Computed values

Calculations on monoclinic CuWO3F2 (space group P21/m) with r²SCAN yield an electron mass (along b) of 12 m_e and an electron mass (at 3° from a) of 19 m_e. With r²SCAN, we obtain for orthorhombic Ca3Pd3Ga2 (space group Cmcm) a width of hyperbolic range of 0.00 eV and a mean interband ε2 from 800 to 2500 nm of 43. Calculations on tetragonal Cu3Te2 (space group P4mm) with r²SCAN yield a colour CIELAB (L*) of 65, a colour CIELAB (a*) of -12, a colour CIELAB (b*) of -9 and a colour CIELAB (C*) of 15. Calculations on SrZn2N2 (space group C2/m) with r²SCAN yield a bulk over shear modulus of 1.83, a longitudinal sound speed of 5.81 km/s, a transverse sound speed of 3.27 km/s, a mean sound speed of 3.64 km/s, a Debye temperature of 454 K and a minimum lattice thermal conductivity of 1.2 W/(m K). With r²SCAN, we obtain for rhombohedral Tb (terbium metal) (space group R-3m) a states at the Fermi level per eV per atom of its element (Tb 5d) of 0.76. Calculations on hexagonal YNiSb (space group P63/mmc) with r²SCAN yield an electrons per atom (filled shells, Sb 5p) of 3.9 and a band centre from the Fermi level (filled shells, Sb 5p) of -3.59 eV. Calculations on orthorhombic lanthanum lutetium oxide with r²SCAN yield a mean Bader basin volume (La) of 18.7 Å³, a mean Bader basin volume (Lu) of 11.5 Å³ and a mean Bader basin volume (O) of 14.3 Å³. With r²SCAN+rVV10, we obtain for K2ThGeTe4 (space group P2/m) a quadrupole coupling size (Ge) of 13.2 MHz and a highest NQR line (Ge) of 2.19 MHz. With r²SCAN, we obtain for hexagonal TiTa3S6 (space group P6322) an electrons per atom (filled shells, Ti 3d) of 2.8, a band centre from the Fermi level (filled shells, Ti 3d) of -2.86 eV, an electrons per atom (filled shells, Ta 5d) of 4.0, an electrons per atom (filled shells, S 3p) of 4.5 and a band centre from the Fermi level (filled shells, S 3p) of -4.75 eV. Calculations on rhombohedral LaPdGa2 (space group R-3m) with r²SCAN yield a volume of 21 Å³/atom. Calculations on tetragonal ordered Cs0.5Li0.5Te (space group I-42d) with r²SCAN+rVV10 yield a computed band gap of 0.0 eV. With r²SCAN, we obtain for Ca6ZnGa3 (space group P21/m) an electrons per atom (filled shells, Zn 3d) of 10, a band centre from the Fermi level (filled shells, Zn 3d) of -7.23 eV, an electrons per atom (filled shells, Ga 4s) of 1.6, a band centre from the Fermi level (filled shells, Ga 4s) of -5.81 eV, an electrons per atom (filled shells, Ga 4p) of 3.1 and a band centre from the Fermi level (filled shells, Ga 4p) of -1.41 eV. Calculations on monoclinic CrMn3As4 (space group P2/m) with r²SCAN yield a magnetisation of 1.20 T and a spin polarisation at Fermi level of 24 %. Calculations on KAuH3 (space group I4/mmm) with r²SCAN shifted to the HSE06 gap yield a refractive index at 589 nm (across c) of 3.00 and a refractive index at 589 nm (along c) of 2.29. With HSE06, we obtain for Ti2S3 (space group C2/c) a computed least direct gap of 0.80 eV. Calculations on tetragonal Y2Ni3ZnSn4 (space group P-4m2) with r²SCAN yield a plasma frequency of 4.64 eV, a rms Fermi velocity of 6.67 ×10⁵ m/s, a resistivity times mean free path of 15.6 ×10⁻¹⁶ Ω m², a lowest plasma frequency of 4.00 eV, a highest plasma frequency of 4.93 eV and a resistivity times mean free path along best axis of 13.7 ×10⁻¹⁶ Ω m².